crystal	space group	case	theory	remark	result
VSnPtS6	Cm, No. 8	2D form, 1 monolayer	HSE06+D3(BJ)	-	calculated energy band gap 0.4 eV
Sc5Si3	P63/mcm, No. 193	As at the Sc position (As_{Sc}) (8-fold site), site fraction 1/20	MS-B86bl	-	electronic DOS in a window of about ±0.4 eV centered on the Fermi energy 0.623 states/eV per atom
ZrNiAl	P-62m	-	PBEsol	-	electronic DOS in a window of about ±0.4 eV centered on the Fermi energy 0.578 states/eV per atom
Ca2HgI4	R-3m	sheet, 2 layers	HSE06	-	E_vac − E_VBM 6.4 eV
L12 CrPt3	Pm-3m	(311) surface, 3.5 Å film	HISS	-	calculated energy band gap 0.0 eV
Y5NiAu4	P4/mmm, No. 123	-	SevenNet-l3i5 (machine-learned potential)	without LO-TO splitting	highest-frequency Γ mode without LO–TO splitting 168 cm^-1
Nb4CrFeB4	P4/m, No. 83	-	HSE06	-	magnetic moment per atom 0.2 Bohr magnetons per atom
HfCrRuAl	F-43m, No. 216	-	CAM-B3LYP	-	calculated widest gap in the density of states around E_F 2.789 eV; calculated energy gap between occupied and unoccupied states 2.789 eV; largest local spin magnetic moment μ_spin 3.504 μ_B
SrPd4Bi2	-	(001) film, about 11 Å thick (on the ordered crystal's own axes), with Sn for the outermost Bi	HSE03	-	calculated energy band gap 0.0 eV
cadmium(II) selenide (CdSe)	R3m, No. 160	neutral vacancy on the Cd sublattice (V_{Cd}) (site 3 of 3), cell size N_atoms = 24	DD-RSH-CAM	-	calculated energy gap between occupied and unoccupied states 0.000 eV; net spin magnetization integrated over the cell 1.999 μ_B; largest local spin magnetic moment μ_spin 0.324 μ_B
LiBaInCl6	P312, No. 149	neutral interstitial Cl (Cl_{i}), supercell size: 27 atoms, reference: pure elements	HSE06	-	formation energy 1.0 eV
IrGe4	P3121, No. 152	Sn at the Ge position (Sn_{Ge}) (site 2 of 3), site fraction 1/24	r²SCAN+SOC	-	electronic DOS in a window of about ±0.4 eV centered on the Fermi energy 0.210 states/eV per atom
TiPd2	I4/mmm, No. 139	-	WC	-	calculated energy band gap 0.0 eV
TiAg2Al9	P4/mmm, No. 123	neutral vacancy on the Al sublattice (V_{Al}) (site 1 of 4), supercell size: 48 atoms, reference: pure elements	PET-OMAD-S (machine-learned potential)	-	formation energy 0.9 eV
CaAuBiSe3(010) surface	P21/m, No. 11	t_film = 8.1 Å	PBEsol	-	calculated energy band gap 1.1 eV
Ta2Ni3Ge	P63/mmc	-	PBEsol	-	formation energy per atom -0.4 eV/atom
ScIn2Al3N6	Cm, No. 8	neutral Al-on-In antisite (Al_{In}) (site 1 of 2), cell size N_atoms = 36	PBEsol	-	calculated widest gap in the density of states around E_F 1.896 eV; calculated energy gap between occupied and unoccupied states 1.896 eV
SrNi3O4	Pm-3n	-	PBEsol	-	formation energy per atom -1.3 eV/atom
MgAu8Ga2	P-1	neutral Ga interstitial, 33-atom cell, from the pure elements	r²SCAN+SOC	doubtful: it includes the strain energy of another functional's geometry	formation energy 0.5 eV
vanadium monoboride (VB)	Pnma, No. 62	-	r²SCAN+SOC	-	electronic DOS in a window of about ±0.4 eV centered on the Fermi energy 0.277 states/eV per atom
Sb2SSeI2	Pm, No. 6	2D form, 3 layers thick	HSE06+D3(BJ)	doubtful	E_vac − E_VBM 5.8 eV
ZrMn6AlSn5	P-6m2, No. 187	-	HSE06	doubtful	formation energy per atom -0.1 eV/atom
Hf2S3Se	P21/m, No. 11	2D form, 1 monolayer	r²SCAN+rVV10	-	calculated smallest direct gap 1.326 eV
D03 Fe3Ga	-	Cu at the Fe position (Cu_{Fe}) (next to 8 Fe), site fraction 1/24	r2SCAN	-	electronic DOS in a window of about ±0.4 eV centered on the Fermi energy 0.734 states/eV per atom; spin polarization near E_F -55.27 %; net spin magnetization integrated over the cell 58.83 μ_B; largest local spin magnetic moment μ_spin 2.737 μ_B
YVO3	Pnma	H substituting for O (4-fold site), 1 in 24	r2SCAN	-	net spin magnetization integrated over the cell 17 μ_B; largest local spin magnetic moment μ_spin 1.774 μ_B
RbK2I3(10-10) surface	P-3m1, No. 164	t_film = 13.1 Å	HSE06	-	calculated energy band gap 3.5 eV
BaCu2In	R-3m, No. 166	-	PET-OMat-S (machine-learned potential)	-	formation energy per atom -0.2 eV/atom
Hf3Zr2Ti2N7	C2/m, No. 12	Fe at the Ti position (Fe_{Ti}), 25% Fe substitution	PBEsol	-	cell parameter a 9.951 Å; lattice constant b 4.457 Å; lattice parameter c 7.025 Å; average nearest-neighbor distance at the 6-coordinate dopant site 2.259 Å; change in average atomic volume 0.170 %
Ca3Au4Zn7	P-1, No. 2	neutral vacancy on the Zn sublattice (V_{Zn}) (next to 4 Au, 4 Ca and 3 Zn), supercell size: 28 atoms, reference: pure elements	r2SCAN	-	formation energy 0.6 eV
AgGa2AsSe2	I-4m2, No. 119	-	HSE12	-	calculated energy band gap 1.2 eV
Li3HTeO4	P21/m, No. 11	neutral vacancy on the Te sublattice (V_{Te}), cell size N_atoms = 36	r²SCAN+D3(BJ)	-	average outward breathing displacement of the defect's nearest neighbours 0.271 Å; maximum displacement of a host atom from its unrelaxed position 1.543 Å
HfInSe2	R3m, No. 160	-	LDA	-	electronic DOS in a window of about ±0.2 eV centered on the Fermi energy 0.415 states/eV per atom; mean magnitude of the group velocity on the Fermi surface 4.960 10⁵ m/s